| crystal | space group | system | functional | result |
|---|---|---|---|---|
| orthorhombic zirconium vanadium nitride ZrV₂N | #65 | - | r²SCAN | longest Zr bond length in the first coordination shell 2.289 Å |
| tetragonal intermetallic FeGa₃ | #136 | under uniaxial strain of +0.75% in the [100] direction | MACE-MPA-0+D3(BJ) (machine-learned potential) | strain energy 0.360 meV/atom; σ_uniaxial (tensile > 0) 1.018 GPa |